DFT results

W(110) + (2×1)-O(3-fold hollow) at θ = 1/2, HfCl4 adsorbed on a full inhibitor layer of aniline (bound by aniline → C6H6N* + ½ H2; 3.5 per nm²), surface cell area 1.70 nm²; transition-state theory on optB88-vdW//r2SCAN+rVV10 (remark: not checked against measurements; with estimated vibrations); log10 of the rate constant of molecular desorption in s⁻¹ (150 °C): 11.9; log10 of the rate constant of molecular desorption in s⁻¹ (250 °C): 12.8
amorphous SiO2 surface with an OH density of 4.1 nm⁻², MoO2Cl2 adsorbed on a full inhibitor layer of (dimethylamino)dimethyl(3,3,3-trifluoropropyl)silane (bound by SiMe2(C2H4CF3)(NMe2) + H* → SiC5H10F3* + C2H7N; 2.1 per nm²), less one molecule per cell,, surface cell area 1.45 nm²; optB88-vdW//r2SCAN+rVV10 (remark: not checked against measurements; one patch of a glass that a learned potential made; the slab has a lower form); molecular adsorption energy (negative if bound): -0.86 eV
bare copper(111), reaction [C8H17O3P]H* + RuO4 → [C8H17O3P]ORuO2(OH)* at a full inhibitor layer of octylphosphonic acid (bound by OctPO3H2 → PC8H18O3* + ½ H2; 5.4 per nm²), 1.48 nm² slab cell, gas phase at 10 Pa; transition-state theory on rev-vdW-DF2//r2SCAN+rVV10 (remark: not checked against measurements; with estimated vibrations); Arrhenius activation energy of the reaction from the adsorbed state (250 °C): 0.94 eV; log10 of the rate constant of the reaction from the adsorbed state in s⁻¹ (250 °C): 2.5; log10 of the reverse rate constant in s⁻¹ (250 °C): -2.8; log10 of the reaction probability per collision (250 °C): -10.9
clean TiN(100), reaction [CH2O3S]H* + RuO4 → [CH2O3S]ORuO2(OH)* at a full inhibitor layer of methanesulfonic acid (bound by MeSO3H → CH3SO3* + ½ H2; 5.6 per nm²), surface cell area 1.78 nm²; rev-vdW-DF2//r2SCAN+rVV10 (remark: not checked against measurements; an unconfirmed saddle; its electronic state is in doubt); transition-state energy (relative to the separated reactants): 0.99 eV
amorphous HfO2 surface with an OH density of 6.7 nm⁻², reaction Hf(NMe2)4 → HfC8H24N4(H)* (in which the surface's O-H bond parts, with what it took from the surface in brackets; Hf(NMe2)4 = tetrakis(dimethylamido)hafnium) at a full inhibitor layer of 1,2-ethanedithiol (bound by ethanedithiol + OH* → C2H5S2* + H2O; 3.3 per nm²), 1.19 nm² slab cell, gas phase at 10 Pa; transition-state theory on optB88-vdW//r2SCAN+rVV10 (remark: not checked against measurements; one patch of a glass that a learned potential made; with estimated vibrations); log10 of the rate constant of the reaction from the adsorbed state in s⁻¹ (250 °C): 6.0
amorphous RuO2 film on Ru(0001) bearing 3.8 OH/nm² (model of the native oxide on Ru), tetrakis(dimethylamido)hafnium adsorbed on a full inhibitor layer of pyridine (bound by pyridine → pyridine*; 1.9 per nm²), 1.57 nm² slab cell, gas phase at 10 Pa; transition-state theory on r2SCAN+rVV10 (remark: not checked against measurements; one patch of a glass that a learned potential made; the reference layer relaxed to a lower form; with estimated vibrations); log10 of the equilibrium fractional coverage by the intact molecule, ignoring reactions (250 °C): -3.5
bare Ru(0001), bis(acetylacetonato)dicarbonylruthenium adsorbed on a full inhibitor layer of bis(dimethylamino)dimethylsilane (bound by SiMe2(NMe2)2 → SiC6H17N2* + ½ H2; 1.9 per nm²), less one molecule per cell,, 1.57 nm² cell, gas at 10 Pa; transition-state theory on optB88-vdW//r2SCAN+rVV10 (remark: not checked against measurements; with estimated vibrations); log10 of the equilibrium fractional coverage by the intact molecule, ignoring reactions (250 °C): 0.0